DFT results

ωB97M-V/SMD//B3LYP-D4 with no outer waters predicts that [TeO<sub>2</sub>(OH)<sub>2</sub>]²⁻ in aqueous solution (singlet seesaw complex) has an IAO charge on Te of 1.91 e, a mean q<sub>IAO</sub> per oxo ligand of -1.25 e, an average net charge per OH⁻ ligand from IAO population analysis of -0.70 e and an IAO charge on the most positive H of 0.359 e. ωB97M-V/SMD//B3LYP-D4 with no outer waters predicts that [TeO<sub>2</sub>(HO<sub>2</sub>)(OH)<sub>3</sub>]²⁻ in aqueous solution (octahedral, singlet, ligand bound by 1 O, protonated at O; ligand, in any protonation state: peroxide) has an IAO charge on Te of 2.73 e, an IAO charge on the HO<sub>2</sub> ligand of -0.73 e, an average net charge per OH⁻ ligand from IAO population analysis of -0.56 e, a mean q<sub>IAO</sub> per oxo ligand of -1.16 e and an IAO charge on the most positive H of 0.395 e. ωB97M-V/SMD//B3LYP-D4 with no outer waters gives [TeOF<sub>4</sub>(OH)]− in water (six-coordinate octahedral, total spin 0) an IAO charge on Te of 2.95 e, an average net charge per F ligand from IAO population analysis of -0.61 e, an O(oxo) IAO charge of -1.07 e, an OH ligand charge (IAO) of -0.44 e and an IAO charge on the most positive H of 0.425 e.